DFT results

HSE06 on r²SCAN+rVV10 geometries predicts that a ZrSSe (Se-Zr-S from the bottom) on ZrSe$_2$ bilayer in AbC BcA stacking (stacking order: bottom → top, anions: uppercase, in-plane lattices: strained to match) (remark: not checked against measurements) has a VBM at Γ relative to the vacuum level above of -6.030 eV, a share of the VBM partial charge density in layer 1 from the bottom of 99 %, a share of the VBM partial charge density in layer 2 from the bottom of 1 %, a CB edge position (M point) vs. top vacuum level of -5.024 eV, a CBM weight on layer 1 from the bottom of 60 % and a CBM weight on layer 2 from the bottom of 40 %.

r²SCAN+rVV10 predicts that a bilayer of ZrSSe (S-Zr-Se from the bottom) on ZrSSe (Se-Zr-S from the bottom) in AcB CaB stacking (stacking sequence read from the bottom up, capital letters denote anions) (remark: not checked against measurements) has a VBM at Γ relative to the vacuum level above of -6.249 eV, a share of the VBM partial charge density in layer 1 from the bottom of 47 %, a share of the VBM partial charge density in layer 2 from the bottom of 53 %, a CB edge position (M point) vs. top vacuum level of -5.224 eV, a CBM weight on layer 1 from the bottom of 62 % and a CBM weight on layer 2 from the bottom of 38 %.

rev-vdW-DF2 gives a bilayer of GaSe-type GaInS2 (S-Ga-In-S from the bottom) on ZrS2 in AbC AccA stacking (stacking order: bottom → top, anions: uppercase, in-plane lattices: strained to match) (remark: not checked against measurements) a valence band maximum with respect to the top-surface vacuum level of -6.695 eV and a conduction band edge with respect to the vacuum level above the slab of -5.815 eV.

LDA gives AbC/AbC-stacked SnSSe over ZrS$_2$ (S, Sn and Se planes from the bottom up) (stacking order: bottom → top, anions: uppercase, in-plane lattices: strained to match) (remark: not checked against measurements) a valence band maximum with respect to the top-surface vacuum level of -5.985 eV and a conduction band edge with respect to the vacuum level above the slab of -5.415 eV.